Simulation summary

RPBE//r2SCAN+rVV10 predicts that the etch step (*Si)(*SiH)Si(OH)2 + H2O(g) → (*SiH)Si(OH)3 + *SiH (H2O breaking the Si-Si back bond; once the site has reacted with 1 H2O) on Si(110), with one H on each top Si atom (1.25 nm² cell) (remark: not checked against measurements) has an adsorption energy before reaction (negative if bound) of -0.20 eV and a reaction energy (from the separated reactants to the product) of -1.45 eV. HSE06-D3(BJ)//r2SCAN+rVV10 with a ωB97M-V cluster correction predicts that the reaction Ta-N-H* + AlMe3 → Ta-N-AlMe2* + CH4 (next cycle's ligand exchange; following N-H* + TaCl5 → N-TaCl4* + HCl and then N-TaCl4* + NH3 → N-TaCl3(NH2)* + HCl and then N-TaCl3(NH2)* + NH3 → N-TaCl2(NH2)2* + HCl and then N-TaCl2(NH2)2* + NH3 → N-TaCl(NH2)3* + HCl and then N-TaCl(NH2)3* + NH3 → N-Ta(NH2)4* + HCl; the grafted Ta is bonded to one NH of the surface) on (0001)-oriented beta-Si3N4 with surface concentrations of 6.0 NH2/nm2 and 6.0 NH/nm2 (1.50 nm² cell) (remark: not checked against measurements) has an adsorption energy before reaction (negative if bound) of -1.74 eV, a reaction energy (from the separated reactants to the separated products) of -2.30 eV, a reaction energy (from the separated reactants to the adsorbed products, before desorption) of -2.40 eV and a desorption energy of the gaseous product of 0.10 eV. r2SCAN+rVV10 gives the reaction N2H4(g) → N2H3* + H* (dissociative adsorption; N2H3 goes to the Al atom and H to the N atom) at two top atoms that face each other across a trough (bare Al and bare N) on bare AlN(10-10) (1.23 nm² cell) (remark: not checked against measurements) an adsorption energy before reaction (negative if bound) of -2.77 eV and a reaction energy (from the separated reactants to the product) of -3.38 eV. rev-vdW-DF2//r2SCAN+rVV10 predicts that the reaction C2H2(g) → C2H2* (addition to dangling bonds; one C atom bonds to the bare site) at a bare Si atom on 3C-SiC(001)-2×1, otherwise covered with H (a neighbouring Si bears H, 1.52 nm² cell) (remark: not checked against measurements) has an adsorption energy before reaction (negative if bound) of -0.17 eV and a reaction energy (from the separated reactants to the product) of -0.92 eV. r2SCAN+rVV10 gives the reaction GeH3Cl(g) → GeH3* + Cl* (dissociative adsorption; the two halves go to facing atoms of two dimer rows) at whichever two nearby dimer atoms give the lowest path (bare Ge and bare Ge) on clean Ge(001)-(2×1) (2.56 nm² cell) (remark: not checked against measurements) an adsorption energy before reaction (negative if bound) of -0.56 eV, a reaction energy (from the separated reactants to the product) of -1.57 eV and a reaction energy (from the separated reactants to the product, at the best site found) of -1.90 eV. rev-vdW-DF2//r2SCAN+rVV10 gives the ligand transfer F* + GaCl3 → Cl* + GaFCl2, which hands Cl to a top Zr atom (originally bonded to 6 F) on (100)-oriented β-ZrF4 surface (1.54 nm² cell) (remark: not checked against measurements) an adsorption energy before reaction (negative if bound) of -0.93 eV, a reaction energy (from the separated reactants to the separated products) of 0.62 eV, a reaction energy (from the separated reactants to the adsorbed products, before desorption) of -0.51 eV and a desorption energy of the gaseous product of 1.13 eV. HSE06-D3(BJ)//r2SCAN+rVV10 with a ωB97M-V cluster correction predicts that the etch step (*O)SiF3 + CF3(g) → *O• + SiF3(CF3)(g) (CF3• breaking the last Si-O back bond, from the Si side; once the site has reacted with 2 HF) on SiO2(101) (α-cristobalite, 4.9 F/nm²) (1.63 nm² cell) (remark: not checked against measurements) has an adsorption energy before reaction (negative if bound) of -0.11 eV, a reaction energy (from the separated reactants to the separated products) of 2.61 eV, a reaction energy (from the separated reactants to the adsorbed products, before desorption) of 2.23 eV and a desorption energy of the gaseous product of 0.38 eV. r2SCAN+rVV10 gives the reaction AlMe3 → AlMe2* + Me* (dissociative adsorption) on Re(0001) surface, no adsorbates or surface termination groups (1.05 nm² cell) (remark: not checked against measurements) an adsorption energy before reaction (negative if bound) of -2.19 eV, a reaction energy (from the separated reactants to the product) of -2.51 eV and a reaction energy (from the separated reactants to the product, at the best site found) of -2.72 eV. rev-vdW-DF2//r2SCAN+rVV10 predicts that the reaction O-H* + Fe(iPr-amd)2 → O-Fe(iPr-amd)* + HiPr-amd (first ligand exchange; iPr-amd = N,N'-diisopropylacetamidinato) on hydroxylated (0001) surface of α-Al2O3 with a bridging OH density of 15.3 nm⁻² (1.37 nm² cell) (remark: not checked against measurements) has an adsorption energy before reaction (negative if bound) of -0.86 eV, a reaction energy (from the separated reactants to the separated products) of -0.20 eV, a reaction energy (from the separated reactants to the separated products, at the best site found) of -0.38 eV, a reaction energy (from the separated reactants to the adsorbed products, before desorption) of -0.97 eV and a desorption energy of the gaseous product of 0.77 eV. rev-vdW-DF2//r2SCAN+rVV10 predicts that the reaction C2H2(g) → C2H2* (addition to dangling bonds; one C atom bonds to each site) at the two atoms of one dimer (bare C and bare C) on diamond(001)-2×1 with H on all other surface sites (1.01 nm² cell) (remark: not checked against measurements) has an adsorption energy before reaction (negative if bound) of -0.22 eV and a reaction energy (from the separated reactants to the product) of -3.59 eV. RPBE//r2SCAN+rVV10 gives the reaction O-H* + In(NMe2)3 → O-In(NMe2)2* + HNMe2 (first ligand exchange) on amorphous InGaZnO4 with 6.9 OH per nm² (1.16 nm² cell) (remark: not checked against measurements; one patch of a glass that a learned potential made) an adsorption energy before reaction (negative if bound) of -0.08 eV, a reaction energy (from the separated reactants to the separated products) of -0.12 eV, a reaction energy (from the separated reactants to the separated products, at the best site found) of -0.77 eV, a reaction energy (from the separated reactants to the adsorbed products, before desorption) of 0.37 eV and a desorption energy of the gaseous product of -0.49 eV. r2SCAN+rVV10 predicts that the ligand transfer F* + AlF(CH3)2 → CH3* + AlF2(CH3), which hands CH3 to a top Zn atom (originally bonded to 4 F and 1 O) on fluorinated wz-ZnO(10-10), 11.9 F nm⁻² (1.34 nm² cell) (remark: not checked against measurements; the surface is metastable, as it has a lower form) has an adsorption energy before reaction (negative if bound) of -1.85 eV, a reaction energy (from the separated reactants to the separated products) of -0.41 eV, a reaction energy (from the separated reactants to the adsorbed products, before desorption) of -2.31 eV, a desorption energy of the gaseous product of 1.91 eV and a reaction energy (from the separated reactants to the separated products, in the surface's lowest form found) of -0.57 eV.